DFT results

Ge-doped GaN (P63mc, 2.08% of N sites substituted, 9.2×10²⁰ cm⁻³) (periodic array of neutral dopants, at the undoped r2SCAN lattice, no spin-orbit coupling) was studied in DFT-r2SCAN (remark: not checked against measurements; one dopant per cell can't show mixed charge states), where its ratio of free-carrier concentration in the host bands to dopant concentration equals 0.00.
The reaction C3H9OSi* + H2 → C3H10OSi + H* at a full inhibitor layer of chlorotrimethylsilane (bound by SiMe3Cl + H* → SiC3H9* + HCl; 2.7 per nm²) on a-Al<sub>2</sub>O<sub>3</sub> (7.2 OH/nm²) (1.11 nm² cell) was studied in r²SCAN+rVV10 (remark: this method missed its lab check on layers' densities and losses; one patch of a glass that a learned potential made; other bonds change too; the slab has a lower form), where its ΔE<sub>rxn</sub> (separated reactants → adsorbed products) equals 0.99 eV, its reaction energy from the separated reactants to the separated products equals 2.26 eV and its E<sub>des</sub> of the gaseous product equals 1.27 eV.
adsorbed HfCl<sub>4</sub> on fluorinated bixbyite-phase In<sub>2</sub>O<sub>3</sub>(111) with a bridging F density of 3.4 nm⁻² (coverage 0.56 per nm², intact) was studied in RPA+rSE@PBEsol//r²SCAN+rVV10 (remark: not checked against measurements; a bond of the surface opens), where its E<sub>slab</sub>+ads − E<sub>slab</sub> − E<sub>ads</sub>,free equals -2.72 eV.
Within r²SCAN ΔSCF on r²SCAN+rVV10 geometries, a Si atom (bonded to 4 F, and to O of the surface) of intact adsorbed SiF4 on bare MgO(100) surface (coverage 0.71 per nm²) (remark: its lab check passed, but had no case like this) is found to have a Si 2p3/2 core-level binding energy (CLBE, from the surface's pre-adsorption vacuum level, aligned to one measured peak) of 108.87 eV.